We ran HISS+SOC on the (110) surface of Sc5Se4S (space group I4/m) (12.0 Å film) (remark: doubtful: it includes the strain energy of another functional's geometry) and found that its surface energy σ is 0.70 J/m^2.
When PtCu2 (space group P-3m1) is calculated with r²SCAN+D3(BJ)-ATM+SOC, the density of states within about 0.2 eV of the Fermi energy is 0.360 states/eV per atom.
When the (010) surface of Hf5Zr2N2 (space group C2/m) (6.6 Å film) is calculated with r2SCAN meta-GGA, the density of states within about 0.2 eV of the Fermi energy is 0.813 states/eV per atom.
When the CeAgPb(10-10) surface (space group P63mc) (8.4 Å film) is calculated with DFT-LDA, the vacuum work function is 4.52 eV.
We ran r²SCAN+SOC on the V4AuAsN2(11-20) surface (space group P-6m2) (4.5 Å film) (remark: doubtful: it includes the strain energy of another functional's geometry) and found that its surface energy σ is 1.77 J/m^2.
When the BaSr2Fe2O6(101) surface (space group I4/mmm) (7.6 Å film) is calculated with HSE06 hybrid DFT (remark: not the ground state), the computed electronic band gap is 2.06 eV.
When Cd3MgS3Se (space group Pmm2) is calculated with PET-OMAD-S (machine-learned potential), the average volume per atom is 25.0 A^3/atom.
When a v_{Au}⁰ center in Y4AuGaO (space group P21/m) (28-atom cell) is calculated with r²SCAN+SOC, the density of states within about 0.4 eV of the Fermi energy is 0.476 states/eV per atom.
We ran GGA-PBEsol on an Au_{Ca}⁰ center in CaYAu2Ga4 (space group Amm2) (32-atom cell, from the pure elements) and found that its ΔEf is 2.36 eV.
We ran r2SCAN meta-GGA on the Zr2CSi(100) surface (space group Pmn21) (9.6 Å film) and found that its vacuum work function is 3.33 eV.
When a Fe_{Al} center (next to 3 C) in Al6C3N2 (space group R-3m) (1 in 24) is calculated with DFT-LDA (remark: doubtful: it includes the strain energy of another functional's geometry), the substitution energy is 2.27 eV.
When a 2D sheet of Y2CBr2 (space group R-3m) (3 layers) is calculated with LDA (VWN), the computed electronic band gap is 0.78 eV.
We ran r2SCAN meta-GGA on a N_{C} center (site 6 of 7) in Ti2Si5C7 (space group R3m) (3.57% N) and found that its unit-cell parameter a is 3.138 Å, its c is 54.55 Å, its ⟨d⟩ from the doped site to its 4 NNs is 1.944 Å and its per-atom volume change ΔV/V0 is -0.309 %.
We ran r2SCAN meta-GGA on a v_{Ca}⁰ center in CaMg2MnSe4 (space group Fmmm) (32-atom cell) and found that its net μ_spin per cell is 0.000 Bohr magnetons and its max. atomic spin moment ms is 4.426 Bohr magnetons.
When the CsAgBr2(100) surface (space group P4/nmm) (10.4 Å film) is calculated with HSE06 hybrid DFT, the surface energy σ is 0.13 J/m^2.
When the NdY3S6(010) surface (space group P21/m) (3.9 Å film) is calculated with GGA-PBEsol, the max. atomic spin moment ms is 3.038 Bohr magnetons.